First-principles data

PaTe (R-3m), (01-12) surface
functional: r²SCAN
surface energy: 0.60 J/m2

NaLaO2 (I41/amd)
functional: r²SCAN
hole self-trapping energy: 0.13 eV
depth of the self-trapped hole's level: 1.57 eV

Hg₂OTi₂ (P-3m1)
functional: r²SCAN
density: 10.78 g/cm³
energy above competing phases: 98 meV/atom
cohesive energy: 3.72 eV/atom
states at Fermi level: 0.29 per eV per atom

trigonal dilithium hexafluorozirconate
functional: r2SCAN+rVV10
energy of formation: -3.72 eV/atom

strontium digermanide (P-3m1)
functional: GGA-PBE
energy of formation: -0.50 eV/atom

CaSc4Ga5 (Cmcm)
functional: GGA-PBE
volume: 21.3 Å³/atom

S₃ScY(101) surface (Pnma)
functional: r2SCAN+rVV10
ionization energy: 5.65 eV

In₂LiNi(331) surface (Fm-3m), spin polarization neglected
functional: r2SCAN+rVV10
surface energy: 1.05 J/m2